Computed values

SiOCH, modeled as methylated amorphous SiO2 with 2.8 Si-CH3 and 1.4 OH per nm², reaction O-H* + TaCl5 → O-TaCl4* + HCl, lateral cell area: 1.45 nm²
functional: r2SCAN+rVV10
remark: one patch of a glass that a learned potential made; the slab may have a lower form
Bader charge of the reacting O atom at the transition state: -1.44 e
Bader charge of the reacting H atom at the transition state: 0.51 e
Bader charge of the reacting Ta atom at the transition state: 2.68 e
Bader charge of the reacting Cl atom at the transition state: -0.51 e